Calculated properties

Calculations on hexagonal SrC18 in No. 189 with r²SCAN+rVV10 yield an average Bader charge of Sr of 1.08 e and an average Bader charge of C of -0.06 e.